InP, defect pair of hydrogen at an interstitial site and a carbon atom occupying a phosphorus lattice site, charge 0, atom: In with 1 C at 2.22 Å and 3 P at 2.58 to 2.60 Å, 2.2 Å from the defect | r²SCAN | ground-state q_Bader(In): 0.90 e | change in In Bader charge relative to the perfect crystal: 0.08 e